Computed values

Calculations on NbAgCoNi3 (space group R3m) with DFT-r2SCAN yield a v_L (polycrystal) of 6.068 km s⁻¹, an aggregate shear-wave velocity V_S of 3.260 km s⁻¹ and a Debye temperature Θ_D from the average sound velocity of 468.6 K.

With HSE12, we obtain for C11b Cr2Al (uniaxial [100] strain of -1%) a lowest zone-centre optic mode frequency (negative when imaginary) of 279.7 cm^-1.

With DFT-r2SCAN, we obtain for Al3PAsSb (space group C2221) a direction-averaged hole mass m_h (harmonic mean) of 0.331 m_0.

With mBEEF, we obtain for SrAg5 (space group F-43m) a DOS within ~0.2 eV of E_F of 0.426 states/eV per atom.

Calculations on ordered CuIn0.5Al0.5O2 (space group C2/m) with PET-OMAD-S (machine-learned potential) yield a B_0 of 152 GPa.

Calculations on Cs2LiAg3Cl4I2 (space group P1) with DFT-r2SCAN yield a ΔH_f of -1.33 eV per atom.

With DFT-r2SCAN, we obtain for ordered Cs0.5Rb0.5CdP (space group P4mm) ((001) plane strained biaxially by -1.6%) a calculated band-gap energy of 0.96 eV.

Calculations on SnPt2Se6 (space group P-3m1) ((0001) plane strained biaxially by +1%) with HSE06+D3(BJ) yield a DOS within ~0.2 eV of E_F of 0.087 states/eV per atom, an elastic strain energy of 2.411 meV atom⁻¹ and an average in-plane stress (tensile positive) of 1.779 GPa.

Calculations on RbCsMgBr3Cl (space group Imm2) with DFT-HSE06 (remark: doubtful: it includes the strain energy of another functional's geometry) yield a RbCsMgCl4–RbCsMgBr4 mixing energy (I4mm endmembers as reference) of -5.940 meV atom⁻¹.

With DFT-HSE06, we obtain for YAlO2S (space group P4mm) a calculated band-gap energy of 4.67 eV.

With SevenNet-0 (machine-learned potential), we obtain for ordered PbS0.5Se0.25Te0.25 (space group I-4m2) (at 1.5 GPa) a cell volume per atom of 29.1 A^3/atom.

Calculations on Zn2Ga3AlO8 (space group R-3m) (-1.5% biaxial strain in the (0001) plane) with SevenNet-l3i5 (machine-learned potential) yield a cell volume per atom of 10.3 A^3/atom.